Calculated properties

Formula	Symmetry	System	Functional	Remark	Result
adsorbate-free Ru(0001)	-	band of the C-H stretch of CH3 bonded to N (the higher in wavenumber of 2 such; 2 modes per cell) at the reacting site before the step SiMe3* → SiMe2* + Me* (earlier: SiMe3(NMe2) dissociates at its bond to NMe2), 1.0 nm² surface cell	r²SCAN+rVV10	-	average interatomic distance in the bonds that stretch 1.100 Å; longitudinal interatomic force constant (Cartesian IFC) of the bond 27.8 eV/Å²
corundum (Al<sub>2</sub>O<sub>3</sub>)	-	substitutional Tc on the Al site (TcAl), charge 0, spin 1, about C1 symmetry, nucleus: Al with 6 O at 1.85 to 1.98 Å, 3.51 Å from the atom with the most spin	HSE06	the isotropic part lacks core polarization	²⁷Al isotropic hyperfine coupling constant 5.56 MHz; axial part b of the aluminum-27 hyperfine interaction (A∥ = A<sub>iso</sub> + 2b) 0.76 MHz
amorphous SiO2 of low density	-	reaction Si-O + H2 → Si-H + H-O of one molecule with one Si-O bond, at one 1.62 Å bond picked as typical, with the attacked Si bonded to 4 O, and the leaving O to 2 Si at an angle of 129° to the bond	rev-vdW-DF2 on r²SCAN+rVV10 geometries	barely checked against measurements; the glass is a bond-switching model; probably about 0.2 eV too low, to judge by coupled cluster on molecules	ΔE‡ (relative to the separated gas molecule and glass) 2.51 eV; ΔE‡ relative to the molecule's lowest minimum beside the bond 2.60 eV
monoclinic HfO<sub>2</sub>	P2<sub>1</sub>/c	complex of substitutional Ca on the Hf site and substitutional W on the Hf site (CaHf–WHf), minimum-energy configuration at every charge state	HSE06	the supercell may bias an open shell's anisotropy; not checked against measurements	minimum principal component of the elastic dipole tensor, charge state -1, Fermi level at the valence band maximum (positive for expansion) 2.1 eV; elastic dipole P<sub>mid</sub> (intermediate eigenvalue, positive for outward expansion of the crystal), charge -1, E<sub>F</sub> = VBM 2.6 eV; highest elastic dipole principal value for the defect with charge -1, Fermi level at the top of the valence band (expansion positive) 7.6 eV
second intermediate along the pathway by which HF breaks the In–P bond of In(OH)<sub>2</sub>(H<sub>2</sub>O)-PH<sub>2</sub> (a cluster representing InP) in water	-	2 further explicit waters, etchant at 1 mol/L, a path on which the metal first binds the new group; at this point: with the bond whole and a new group other than water on the metal	ωB97M-V/SMD//B3LYP-D4	-	Wiberg index of the scissile In–P bond to the leaving group 0.40; IAO-derived charge of the indium center 1.50 e; net atomic charge of the leaving P from IAO population analysis 0.18 e; Wiberg bond order of the new In–F bond 0.41
anatase (TiO<sub>2</sub>)	-	substitutional Cu on the Ti site (CuTi), total spin moment of 5 μB in the +2 charge state and 4 μB in the +1 charge state	r2SCAN	the same atoms are lower as another defect; such energies were too low in their lab check	vertical emission energy for radiative electron capture at charge state +2 1.63 eV
reaction iPr-amd* → CH3CH(CH3)NCCH3* + CH3CH(CH3)N* on Co/Si-terminated CoSi2(110)	-	iPr-amd: N,N'-diisopropylacetamidinate	optB88-vdW//rev-vdW-DF2	not checked against measurements	ΔE of reaction with adsorbates at infinite separation -1.13 eV
a-InGaZnO (In:Ga:Zn = 1:1:2)	-	O atom (bonded to 1 In, 2 Ga and 1 Zn; 3.14 Å from the defect) at interstitial H (charge -1; as H on metal; nearest metals Zn at 1.7 Å, Ga at 1.7 Å, Zn at 2.6 Å, Ga at 3.2 Å and In at 3.3 Å)	HSE06 on r²SCAN geometries	such values missed their lab check; a learned potential made the glass; usually not the lowest form at this charge; includes a lasting rearrangement of the glass	¹⁷O C_Q 2.79 MHz
diffusion of Bi along the coincidence interface between Rh(111) and Ti-terminated TiN(111)	-	16:13 surface unit cells, twist angle 13.9°, in-plane strain in TiN of -0.4% and -0.4%	r2SCAN	this method missed its lab check; an idealized interface	E(substitutional Bi) − E(most stable Bi state there) 0.00 eV; relative energy of the substitutional Bi–vacancy pair on Rh sites, referenced to the most stable Bi state there 1.00 eV
glassy Nb<sub>2</sub>O<sub>5</sub>	-	reaction Nb-O + NH3 → Nb-NH2 + H-O of one molecule with one Nb-O bond, one typical bond, r = 2 Å, θ(Nb–O–Nb) = 148°, nearest neighbors of attacked Nb: 6 O, of leaving O: 2 Nb	r²SCAN+rVV10	a learned potential made the glass; other bonds change too	zero-point vibrational energy correction for the pre-reactive complex with respect to the separated molecule and glass 0.15 eV
bixbyite In<sub>2</sub>O<sub>3</sub>	Ia-3	substitutional Ir on the In site (IrIn), charge +1, spin 1/2, on the In site with 6 O at a mean 2.18 Å, about Ci symmetry, nucleus: Ir with 6 O at 2.00 to 2.06 Å, part of the defect and with the most spin	HSE06	-	∫(ρ↑ − ρ↓) dV over the atom's Voronoi cell 0.740 electrons; spin-up minus spin-down s occupation in the atom's PAW sphere 0.051 electrons; atomic p spin population ρ<sub>p</sub> (PAW sphere) 0.005 electrons; atomic d spin population ρ<sub>d</sub> (PAW sphere) 0.739 electrons
bare WC(0001), ending in W	-	ordered monolayer of the phosphonic acid C12H27O3P (R-PO(OH)2 → RPO3H* + ½ H2, R = dodecyl), 3.42 × 10¹⁴ molecules/cm², 1 per cell	rev-vdW-DF2	this kind of calculation missed its lab check; such tilts were far too large	angle between the chain axis and the surface normal 53 deg
reaction Ir(EtCp)(chd)* + H* → Ir(chd)* + EtCpH* on Ir(100)	-	EtCpH: 1-ethylcyclopentadiene, chd: 1,3-cyclohexadiene	harmonic transition-state theory on rev-vdW-DF2	this method missed its lab check on barriers; only an estimate, as no saddle converged	log10 of the reverse rate constant in s⁻¹ at 300 °C, per site at unit coverages -17.1
4H-SiC	P6<sub>3</sub>mc	complex of substitutional Sc on the Si site and antisite Si on the C sublattice (ScSi–SiC), 4H polytype, charge +1, on the Si site with 4 C at 1.88 to 1.89 Å and the C site with 4 Si at 1.88 to 1.90 Å, atom: Si with 2 C at 2.02 to 2.46 Å, 3 Si at 2.10 to 2.22 Å and 1 Sc at 2.58 Å, part of the defect	r²SCAN ΔSCF	such values missed their lab check; the frozen core may make Si's shifts 10 to 20% too large	Si 2p core-level shift with respect to the site-averaged pristine bulk value -0.45 eV; initial-state contribution to the Si 2p core-level shift relative to the average over Si sites in the perfect crystal 0.10 eV; final-state contribution to the Si 2p core-level shift relative to the average over Si sites in the perfect crystal -0.55 eV
SnZn<sub>2</sub>O<sub>4</sub>	P4<sub>1</sub>22	substitutional As on the O site (AsO), 8d lattice site, coordination shell of 3 zinc and 1 tin atoms, mean neighbour distance 2.04 Å	HSE06	-	distance between As and its nearest neighbor Zn in the -1 charge state 2.28 Å; off-center distance of the As dopant, charge state -1 0.35 Å
atomic carbon adsorbed on the Si-terminated (110) surface of Mo<sub>3</sub>Si with 3.0 preadsorbed CO per nm²	-	supercell area of 1.35 nm²	rev-vdW-DF2	-	shortest C–Mo bond length between adsorbate and surface 2.02 Å; shortest C–Si bond length between adsorbate and surface 2.10 Å